| crystal | symmetry | case | method | remark | result |
|---|---|---|---|---|---|
| GeTiZr | I4/mmm, no. 139 | - | TPSS | - | DOS near EF (about ±0.2 eV) 0.925 states/eV per atom; energy relative to the P6̄2m phase 22.96 meV atom⁻¹ |
| L12 Ag₃Au | - | - | DFT-LDA | doubtful | DOS near EF (about ±0.2 eV) 0.312 states/eV per atom; average Fermi velocity 10.62 10⁵ m/s |
| Al₄GaInPd₄ | C2/m, no. 12 | -3% uniaxial strain along [001], other dimensions held | HISS | - | DOS near EF (about ±0.2 eV) 0.198 states/eV per atom; strain energy per atom 10.61 meV atom⁻¹; uniaxial stress (+ tensile, − compressive) -7.118 GPa |
| InPdPt | C2/m, no. 12 | - | HISS | - | DOS near EF (about ±0.2 eV) 0.224 states/eV per atom |
| CDy₂N₂O₂ | P3̄m1, no. 164 | - | HSE | - | DOS near EF (about ±0.2 eV) 0.897 states/eV per atom; spin polarization near EF -100 %; maximum site-projected spin moment 4.916 μ_B |
| PbSi4C3Ge2 | Cm | - | HLE17 | - | DOS near EF (about ±0.2 eV) 0.048 states/eV per atom |
| Br₆Na₂Ru | R3̄, no. 148 | - | rVV10 | - | DOS near EF (about ±0.2 eV) 0.592 states/eV per atom; spin polarization near EF -99.70 %; maximum site-projected spin moment 1.358 μ_B |
| Ag₃Zn | Pm3̄m, no. 221 | - | r²SCAN | - | DOS near EF (about ±0.2 eV) 0.257 states/eV per atom; average Fermi velocity 12.51 10⁵ m/s; orientationally averaged unscreened plasma frequency 8.525 eV; product of resistivity and electron mean free path, averaged over directions 9.061 10⁻¹⁶ Ω m² |
| AgAl₃Co₂ | P4/mmm, no. 123 | - | DFT-LDA | - | DOS near EF (about ±0.2 eV) 0.497 states/eV per atom |
| Ti5In | P4/mmm | - | DFT-LDA | - | DOS near EF (about ±0.2 eV) 1.331 states/eV per atom |
| AlCuNb | P4/nmm, no. 129 | - | HISS | - | DOS near EF (about ±0.2 eV) 0.401 states/eV per atom |
| Ru₃W | P6₃/mmc, no. 194 | on the lattice of TaRu3 | LDA (VWN) | - | DOS near EF (about ±0.2 eV) 1.062 states/eV per atom |
| AsPdRh | F4̄3m, no. 216 | - | HSEsol+SOC | - | DOS near EF (about ±0.2 eV) 0.398 states/eV per atom; average Fermi velocity 5.671 10⁵ m/s |
| La₂Ni₂Y | Cmmm, no. 65 | - | GGA-PBEsol | - | DOS near EF (about ±0.2 eV) 0.818 states/eV per atom; G_VRH 16.15 GPa; Hill Young's modulus EH 44.30 GPa; orientationally averaged unscreened plasma frequency 3.104 eV; product of resistivity and electron mean free path, averaged over directions 19.84 10⁻¹⁶ Ω m²; polycrystalline Poisson's ratio ν (Hill average) 0.371 |
| Ti2AlRh | P4/mmm | - | DFT-LDA | - | DOS near EF (about ±0.2 eV) 1.111 states/eV per atom; average Fermi velocity 3.237 10⁵ m/s |
| CSi₅ | I4̄m2, no. 119 | +2.25% biaxial strain in the (001) plane, other dimensions held | DFT-LDA | - | DOS near EF (about ±0.2 eV) 0.041 states/eV per atom |
| Al₂WZn | I4̄m2, no. 119 | +2% biaxial strain in the (001) plane, other dimensions held | WC+SOC | - | DOS near EF (about ±0.2 eV) 0.139 states/eV per atom |
| MgPPt | P6̄m2, no. 187 | - | HSE | - | DOS near EF (about ±0.2 eV) 0.291 states/eV per atom; average Fermi velocity 9.737 10⁵ m/s |
| WMo2 | P-1 | +3% biaxial strain in the (010) plane | r²SCAN+SOC | - | DOS near EF (about ±0.2 eV) 0.529 states/eV per atom; strain energy per atom 40.90 meV atom⁻¹; mean biaxial stress (tension positive) 13.23 GPa |
| BiCa | P6₃/mmc, no. 194 | +1.6% biaxial strain in the (0001) plane | GGA-PBEsol | - | DOS near EF (about ±0.2 eV) 0.343 states/eV per atom; average Fermi velocity 7.524 10⁵ m/s; mean biaxial stress (tension positive) 1.250 GPa |
| LaFe2Ge2 | I4/mmm | +1.6% uniaxial strain along [100] | optB86b-vdW | - | DOS near EF (about ±0.2 eV) 0.730 states/eV per atom |
| TaW₆ | R3̄m, no. 166 | - | r²SCAN | - | DOS near EF (about ±0.2 eV) 0.357 states/eV per atom |
| MAX-phase CGeTi₂ | - | - | GGA-PBEsol | - | DOS near EF (about ±0.2 eV) 0.389 states/eV per atom |
| Zr₂C (dizirconium carbide) | P4₂/mnm, no. 136 | - | GGA-PBEsol | - | DOS near EF (about ±0.2 eV) 0.727 states/eV per atom; orientationally averaged unscreened plasma frequency 4.033 eV; ħω_p,ab 3.924 eV; free-carrier plasma energy in the c direction 4.243 eV; product of resistivity and electron mean free path, averaged over directions 12.28 10⁻¹⁶ Ω m²; ρλ figure of merit for basal-plane transport 12.74 10⁻¹⁶ Ω m² |
| AlLuOY₂ | P4/mmm, no. 123 | at 5 GPa | optB86b-vdW | - | DOS near EF (about ±0.2 eV) 0.548 states/eV per atom |
| CrNi₈V | P4/m, no. 83 | - | GGA-PBEsol | doubtful: the average over energy may be far from the value at the Fermi level itself, and can even change the other way | DOS near EF (about ±0.2 eV) 1.306 states/eV per atom |
| IrSi₂Ti₂ | Immm, no. 71 | - | DFT-LDA | - | DOS near EF (about ±0.2 eV) 0.774 states/eV per atom |
| CuTi₃ | Pm3̄n, no. 223 | - | DFT-LDA | - | DOS near EF (about ±0.2 eV) 1.280 states/eV per atom; G_VRH 59.40 GPa; Hill Young's modulus EH 156.7 GPa; C11 249.4 GPa; C12 91.36 GPa; C44 49.00 GPa |
| BPd | Cmcm, no. 63 | on the lattice of NiB | HSE | - | DOS near EF (about ±0.2 eV) 0.146 states/eV per atom |
| LaAl₃ (lanthanum trialuminide) | Pmmn, no. 59 | - | SOGGA | - | DOS near EF (about ±0.2 eV) 0.363 states/eV per atom |
| N₂Sc₃ | P3̄m1, no. 164 | +1% biaxial strain in the (0001) plane | HSE | - | DOS near EF (about ±0.2 eV) 0.263 states/eV per atom; strain energy per atom 3.307 meV atom⁻¹; mean biaxial stress (tension positive) 3.680 GPa |
| Pd₃Pt | Cmmm, no. 65 | - | r²SCAN+D3(BJ)-ATM+SOC | - | DOS near EF (about ±0.2 eV) 1.724 states/eV per atom; average Fermi velocity 2.695 10⁵ m/s |